Computed values

HSE06 hybrid DFT run on BiSb3Se6 in P21/m, interstitial Sb finished: ε(3+/+) − E_v = 0.65 eV, E_c − ε(3+/+) = 0.17 eV
r2SCAN+rVV10 run on (101)-oriented Ga₂TeS₂ surface in I4₁md, half a layer of Te termination above S and, on the other side, half a layer of Te termination above Ga finished: γ_avg = 0.73 J/m^2, directionally averaged mean tensile surface stress f = 0.0 N/m
r2SCAN meta-GGA run on (001)-oriented sodium strontium orthoborate surface in P2₁/c, Na termination above O finished: specific surface energy = 0.70 J/m^2
r2SCAN meta-GGA run on (100)-oriented Ba₂Sc₂O₅ surface in Pbam, O termination above BaSc and O finished: out-of-plane displacement of outer oxygen atoms (positive away from the slab centre) = 0.04 Å